Computed values

With r2SCAN+rVV10, we obtain for Hg3AsSe4Br [P6_3mc, #186] a d_NN(As–Se) of 2.42 angstrom, a d_NN(Hg–Se) of 2.58 angstrom and a d_NN(Hg–Br) of 3.07 angstrom.

Calculations on Ti3TaNb [C2/m] with r²SCAN yield a ρλ figure of merit along the worst transport axis of 20.6 ×10⁻¹⁶ Ω m².

Calculations on Pd9Pt2Ag [P4/mmm] with r²SCAN yield a Fermi-level DOS including spin-orbit effects of 1.51 per eV per atom.

With r²SCAN, we obtain for Mg5Rh4Cu [P4/mmm, #123] an optical reflectivity R at 450 nm of 58 %, an optical reflectivity R at 550 nm of 61 %, an optical reflectivity R at 633 nm of 63 % and an optical reflectivity R at 650 nm of 64 %.

Calculations on Ba2AgAu4Sn3 [P-4m2, #115] with r²SCAN yield a formation enthalpy of -0.6 eV atom⁻¹.

Calculations on ScCo2IrB [P4/mmm, #123] with r²SCAN yield a mean atoms-in-molecules (AIM) basin volume for Sc of 9.8 Å^3, a mean atoms-in-molecules (AIM) basin volume for Co of 12.8 Å^3, a mean atoms-in-molecules (AIM) basin volume for Ir of 20.2 Å^3 and a mean atoms-in-molecules (AIM) basin volume for B of 6.9 Å^3.

Calculations on Ra2CuO2Br [R-3m] with r2SCAN+rVV10 shifted to the HSE06 gap yield an E_onset (direct absorption, α = 1/μm) of 3.87 eV, a computed offset of the absorption onset above the band gap of 0.36 eV, an E_onset (direct absorption, α = 10/μm) of 4.65 eV, a coefficient of direct absorption for 589 nm light of 0.00 per μm and a η_max of an ideal 0.5 μm thick solar cell (direct transitions only) of 0.2 %.

With HSE06, we obtain for La2O2(O2) [Amm2] a computed bandgap energy of 4.2 eV.